CsRbSnTe3 (cesium rubidium tin telluride) [P-1] / r2SCAN+rVV10 / computed energy gap 1.3 eV
Li5CoCl8 (lithium cobalt chloride) [Cmmm] / HSE06 / computed energy gap 3.6 eV
C6H7NS [P-1] / HSE06 / computed energy gap 3.2 eV
orthorhombic BaVS3 [Cmc21] / GW (G0W0@r2SCAN) / computed energy gap 1.0 eV
BaScNi4P4 [P4/mmm] / r2SCAN / computed energy gap 0.0 eV
WPt intermetallic [Pmma] / r2SCAN / computed energy gap 0.0 eV
C4H4N2O2 [Pbca] / HSE06 / computed energy gap 6.2 eV
CrWO4 (chromium tungsten oxide) [Pc] / HSE06 / computed energy gap 0.7 eV
Hf2NbRu5B2 (hafnium niobium ruthenium boride) [P4/mbm] / r2SCAN / computed energy gap 0.0 eV
LiPtH2F8 [P-1] / HSE06 / computed energy gap 1.9 eV
Ag2CuAsSe4 [I-4] / HSE06 / computed energy gap 0.4 eV
Sc6CBi2 [Fm-3m] / r2SCAN / computed energy gap 0.0 eV
C30H38N6O4 [P-1] / r2SCAN+rVV10 / computed energy gap 3.0 eV
RbInSnAs2 [C2/m] / HSE06 / computed energy gap 0.5 eV
ZnMnCl4 (zinc manganese chloride) [P2/m] / HSE06 / computed energy gap 4.7 eV
Sr3CoNb2O9 (strontium cobalt niobium oxide) [C2/m] / r2SCAN+U / computed energy gap 2.3 eV
EuOsO4 (europium osmium oxide) [P-1] / HSE06 / computed energy gap 1.4 eV
HPOF2 [Pbca] / HSE06 / computed energy gap 9.0 eV
Mg2PtGaO6 (magnesium platinum gallium oxide) [R3] / HSE06 / computed energy gap 0.2 eV
Cs2RbAlH6 (cesium rubidium aluminum hydride) [Fm-3m] / r2SCAN / computed energy gap 3.4 eV
Pt2Ag4Au3 intermetallic [C2/m] / r2SCAN / computed energy gap 0.0 eV
KPuO2(CO3) [P63/mmc] / HSE06 / computed energy gap 4.5 eV
La4MnOSe6 [P63mc] / HSE06 / computed energy gap 2.8 eV
Sr5PoSe4 [I4/m] / HSE06 / computed energy gap 2.8 eV
CoRu3 intermetallic [P63/mmc] / r2SCAN / computed energy gap 0.0 eV
Cs2KGaCl6 (cesium potassium gallium chloride) [Fm-3m] / HSE06 / computed energy gap 5.0 eV
Na2AcPuSe4 (sodium actinium plutonium selenide) [P2/m] / HSE06 / computed energy gap 2.2 eV
Li2InGaS4 (lithium indium gallium sulfide) [I-4] / HSE06 / computed energy gap 3.7 eV
C2H8Cl2MnN4O2 [Iba2] / HSE06 / computed energy gap 5.7 eV
Sc2FeAl4Ge2 (scandium iron aluminum germanide) [I4/mmm] / r2SCAN / computed energy gap 0.0 eV
Ba2YbCu3O7 [Pmmm] / r2SCAN / computed energy gap 0.0 eV
Rb3CuO2 (rubidium copper oxide) [P21/c] / HSE06 / computed energy gap 3.1 eV